[hybrid DFT (HSE06)] Ge3N4 [P31c]: calculated widest gap in the density of states around E_F = 3.861 eV, calculated energy gap between occupied and unoccupied states = 3.861 eV
[TM] ScGeTe3 [P21/m], 2D form, 1-layer: density of states within about 0.2 eV of the Fermi energy = 0.373 states/eV per atom
[DFT (PBEsol)] PdRhLaSbAs [P4/nmm], (1 0 0) surface, 4.5 Å slab: work function Φ = 3.86 eV
[hybrid DFT (HSE06)] Al2In6P5As3 [P1], iron substitutional on aluminum (Fe_Al) (next to 2 As and 2 P), 1/4 substitution (remark: doubtful: it includes the strain energy of another functional's geometry): energy of substitution = 1.65 eV
[TM] Ga3In4As6Sb [R3m], neutral gallium vacancy defect (v_Ga) (next to 3 As and 1 Sb), 42-atom supercell, referenced to the pure elements (remark: doubtful: it includes the strain energy of another functional's geometry): E_f = 2.83 eV
[DFT (PBEsol)] TaAs [Pnma]: atomic volume = 17.4 Å³/atom
[rVV10] PVS4 [P-1], neutral vanadium vacancy defect (Va_V), 36 atoms/cell: density of states within about 0.4 eV of the Fermi energy = 0.371 states/eV per atom
[DFT (r2SCAN)] Cu2CdSnSTe3 [Cm], Cl substituting for Te (site 2 of 2), 1 in 12: cell length a = 8.469 Å, b-axis length = 8.538 Å, cell parameter along the c axis = 7.411 Å, avg. dopant–NN distance (4 neighbors) = 2.693 Å, relative change in mean atomic volume = -0.967 %